Calculated properties

Formula; Space group; Functional; Result; experiment
rhombohedral IrLi2Cl6; R-3, rhombohedral; r2SCAN+rVV10; magnetic moment 0.11 μB/atom; -
tetragonal Ga2Ir2NiCoTi2; P-4m2, tetragonal; r²SCAN; states at the Fermi level 0.47 per eV per atom; -
hexagonal K2Mn3V2O11C; P6_3/m, hexagonal; r2SCAN+U; Curie Weiss temperature -168 K; Curie-Weiss temperature -114 K (Curie-Weiss fit 200-300 K with temperature-independent term, B = 1 T, magnetic susceptibility)
monoclinic NpCs5O5; C2/m, monoclinic; r2SCAN+rVV10; magnetic moment 0.00 μB/atom; -